RPBE on rescaled rev-vdW-DF2 geometries predicts that inward diffusion of C at the Al-terminated Al3Ta(110) surface (1.4 C atoms/nm², from its most stable site on the surface to that up to 2.15 Å deep) (remark: not checked against measurements) has an overall activation energy (no ZPE) of 1.19 eV. DFT-r2SCAN predicts that an O atom (bonded to 2 Ga and 2 Zn; 2.85 Å from the defect) at an O vacancy holding one H (charge -1; as H on metal; the missing O was bonded to 3 Ga; nearest metals Ga at 1.6 Å, Ga at 2.1 Å, Ga at 2.2 Å, Zn at 3.2 Å and Ga at 3.6 Å) in amorphous gallium zinc oxide with an atomic Ga:Zn ratio of 5:1 (remark: such values missed their lab check; a learned potential made the glass; metals trap two of the electrons) has a C_Q(¹⁷O) of 2.87 MHz and a quadrupolar asymmetry parameter ηQ of 0.72. DFT-PBEsol predicts that the band of the Ge-H stretch of GeH bonded to three Ge (one mode per cell) at the reacting site after the step SiH2Cl2(g) → SiHCl2* + H* (at the two atoms of one dimer (bare Ge and bare Ge)) on clean (2 × 1) Ge(001) surface (2.6 nm² cell) (remark: not checked against measurements; the product may have lower forms) has an IR band intensity per simulation cell (electric field along the surface normal) of 15 km/mol. HISS gives Pd on Ga's site in β-Ga2O3 (C2/m) (on the Ga site with 6 O neighbours at a mean 2.00 Å, net spin 0 μB at charge +1 and 1 μB at charge 0) (remark: this method missed its lab check) a transition level ε(+1/0) measured from the VBM of 2.78 eV and a transition level ε(+1/0) measured down from the CBM of 2.61 eV. DFT-r2SCAN gives an O atom (bonded to 2 Ga and 1 Zn; 3.57 Å from the defect) at interstitial H (charge +1; as a hydroxyl; nearest metals Zn at 2.3 Å, Zn at 2.4 Å, Ga at 2.4 Å, Ga at 2.5 Å and In at 3.0 Å) in amorphous In-Ga-Zn oxide (In:Ga:Zn = 2:3:1) (remark: not checked against measurements; a learned potential made the glass; without the cell's charged background, about 0.2 eV higher per unit of positive charge; with the core hole its sign may differ) an initial-state contribution to the O 1s binding energy shift from the average over O atoms in the defect-free film of -0.54 eV and an initial-state O 1s core-level binding energy shift relative to the same atom in the defect-free structure of 0.02 eV. DFT-r2SCAN predicts that MgZnO2 (Pmc21) with Ce on 6.25% of the Mg sites (1.3×10²¹ cm⁻³) (ordered alloy, periodic array of neutral dopants, at the undoped r2SCAN lattice) (remark: not checked against measurements; dopant states pin the Fermi level, so the carrier count is an estimate) has a SOC correction to EF − EC in a rigid-band model of the pristine host at equal electron density of 0.000 eV. CCSD(T)//ωB97X-D3(BJ) gives gaseous Fe(CO)3(N2) (name: tricarbonyl(dinitrogen)iron) (remark: not checked against measurements; a large triples correction; spin-contaminated; a ground state's spin is unsure) an ionization energy (adiabatic) of 7.21 eV. r2SCAN+rVV10 predicts that the band of the Al-O stretch of O bonded to Al, Ga and Zn (mixed with the Ga-O stretch of O bonded to Al, Ga and Zn; skeletal bend at Zn bonded to five O; one mode per cell) at the reacting site before the step AlMe2* → AlMe* + Me* (earlier: AlMe3 monomer dissociates at its bond to Me) on clean a-InGaZnO₄ (1.2 nm² cell) (remark: one small patch, and a learned potential made the glass) has an avg. bond length (stretching bonds) of 1.765 Å, a bond-projected interatomic force constant in Cartesian coordinates of 14.7 eV/Å² and a contribution of the assigned motion to the band of 43 %.